We ran revPBE on CoNiSi4 in Pmmn and found that its density of states within about 0.4 eV of the Fermi energy is 0.201 states/eV per atom. When PtNiSi2 in Pmn21 is calculated with LDA, the density of states within about 0.4 eV of the Fermi energy is 0.274 states/eV per atom. We ran r²SCAN on ordered Hf0.5Ti0.5MoSi2 in C2/m and found that its density of states within about 0.4 eV of the Fermi energy is 0.325 states/eV per atom. We ran PBE+D3 on a S-for-N substitution in In2NP in R3m (on 1 of 7 sublattice sites) and found that its density of states within about 0.4 eV of the Fermi energy is 0.088 states/eV per atom. When a Ta-for-Nb substitution (3-fold site) in Nb2O3Se in P3m1 (doped with 25% tantalum, biaxially strained by -3% in the ordered crystal's own (0001) plane) is calculated with r²SCAN (remark: doubtful), the density of states within about 0.4 eV of the Fermi energy is 0.751 states/eV per atom. When Ti3NbN4 in Cmmm is calculated with r2SCAN+rVV10, the density of states within about 0.4 eV of the Fermi energy is 0.427 states/eV per atom. When a P-for-O substitution (next to 2 Ti) in Ba2TiNbO6 in Cmmm (on 1 of 18 sublattice sites) is calculated with GGA-PBE, the density of states within about 0.4 eV of the Fermi energy is 0.182 states/eV per atom. We ran r²SCAN on a neutral interstitial B atom in B2 RuSi (periodic cell with 32 atoms) and found that its density of states within about 0.4 eV of the Fermi energy is 0.242 states/eV per atom.